Calculated properties

Task: estimate the DFT (r2SCAN) result for TlScO3 (space group R3c, no. 161).
Answer: formation energy -2.3 eV per atom

Q: What does DFT (r2SCAN) give for the (001) surface of Cr2AuB2 (space group I-4m2)?
A: The work function is 5.1 eV.

Q: What does DFT (r2SCAN) give for Ti2W3N6 (space group P63/mcm, no. 193)?
A: The formation energy is -1.1 eV per atom.

Q: What does DFT (r2SCAN) give for SrCuIn (space group Pnma, no. 62)?
A: The formation energy is -0.3 eV per atom.

Task: estimate the DFT (r2SCAN) result for MnPdAu (space group P1, no. 1).
Answer: largest atomic moment 4.23 μB, magnetisation 0.00 T, size of the spin polarisation at Fermi level 0.00 % and lead of parallel spins over the best other order -29 meV per magnetic atom

Task: estimate the r2SCAN+rVV10 result for KLuO2 (space group R-3m, no. 166).
Answer: volume 15 Å³ per atom

Task: estimate the DFT (r2SCAN) result for Zr2GeO6 (space group P321, no. 150).
Answer: shear modulus 82 GPa and Young's modulus 216 GPa

Task: estimate the r2SCAN+rVV10 result for a (1 0 1)-oriented surface of monoclinic AgSbS2 (space group C2/c, no. 15).
Answer: ionization potential 5.2 eV

Q: What does r2SCAN+rVV10 give for InBrCl2 (space group C2/m)?
A: The electrons' distance to the next band at their edge is 0.69 eV, the holes' least distance to the next band, among the states near their edge is 0.02 eV, the hole mass in the lightest direction is 0.92 mₑ, the hole mass in the heaviest direction is 5.09 mₑ, the distance from the holes' edge to the other spin's is 0.00 eV and the holes' distance to the next band at their edge is 0.16 eV.

Q: What does DFT (r2SCAN) give for ordered GaAs0.875P0.125 (space group F-43m, no. 216)?
A: The net magnetic moment is 0.0 μB per atom.

Task: estimate the r2SCAN+rVV10, against HSE06's band edges result for interstitial H in Cu2ZnSiTe4 (space group Pmn21).
Answer: defect's donor level, below the conduction-band bottom 1.03 eV, defect's acceptor level, above the valence-band top 0.14 eV, defect's deepest level, from the nearer band edge 0.14 eV and formation energy of interstitial H⁺ at the valence-band top 1.64 eV

Task: estimate the DD-r2SCANH with spin-orbit coupling result for LiY2CuSe4 (space group P2/m, no. 10).
Answer: excess of the least direct gap over the band gap by DD-r2SCANH 0.30 eV